DFT results

With hybrid DFT (HSE06), we obtain for Pt_Au in cubic AuCu (Pm-3m) (on 1 of 16 sublattice sites) a density of electronic states g(E) within roughly 0.4 eV on either side of the Fermi level of 0.226 states/eV per atom.
With r2SCAN+SOC, we obtain for Pb_Mg in orthorhombic CaMg2Ir (Cmcm) (on 1 of 16 sublattice sites) a density of electronic states g(E) within roughly 0.4 eV on either side of the Fermi level of 0.457 states/eV per atom.
With DFT (r2SCAN), we obtain for Zr_Mn[0] in rhombohedral MnZrO3 (R3c) (simulation box of 40 atoms) a total magnetization of the cell of 3 Bohr magnetons and a largest local spin magnetic moment μ_spin of 4.457 Bohr magnetons.
With DFT (r2SCAN), we obtain for Sb_Pt (site 1 of 2) in tetragonal Pt3Al (I4/mcm) (on 1 of 24 sublattice sites) an a-axis lattice constant of 5.548 Å, a unit-cell parameter c of 7.770 Å, a mean distance between the dopant and its 12 nearest neighbours of 2.819 Å and a ΔV/V (per-atom volumes) of 1.327 %.
Calculations on PbCdI4 (C2/m) with SCAN+rVV10 yield a theoretical energy band gap of 2.37 eV.
Calculations on the (100) surface of ScRhCoSi2 (I-4m2) (5.8 Å film) with DFT (r2SCAN) yield a surface energy per unit area of 2.28 J m⁻².
Calculations on the (110) surface plane of cubic Ba2FeBiO6 (Fm-3m) (11.7 Å thick) with DFT (r2SCAN) (remark: not the ground state) yield a total magnetic moment per atom of 0.30 μB/atom.
Calculations on the (100) surface of SiGe (Pnnm) (11.1 Å film, hydrogen-capped) with hybrid DFT (HSE06) yield an electron affinity of 3.32 eV.